| crystal | space group | case | functional | remark | result |
|---|---|---|---|---|---|
| hydroxylated wurtzite ZnO(0001) with a bridging OH density of 5.6 × 10¹⁴ cm⁻² | - | surface Zn atom (bonded to 3 O, and to O of the adsorbate; 1.2 Å below the adsorbate-free surface's top heavy atom) beside the adsorbed product of the step O-InMe(dmp)* + H2O → O-In(OH)(dmp)* + CH4 (earlier: InMe2(dmp) binds at O-H and loses Me as CH4; dmp = 3-dimethylaminopropyl), adsorbed at an areal density of 0.92/nm² | r²SCAN on r²SCAN+rVV10 geometries | the slab has an unscreened polarization field; the product may have lower forms | Bader effective charge of zinc in the ground state 1.31 e; q_Bader(Zn) with the core hole (hole charge included) 1.89 e |
| MoC | P-6m2 | Zn on C's site | DFT (r2SCAN) | - | Zn Bader charge -0.22 e; local magnetic moment on Zn 0 μB; relaxation volume 10.5 Å3; minimum Zn-Mo distance 2.33 Å; minimum Zn-C distance 2.80 Å |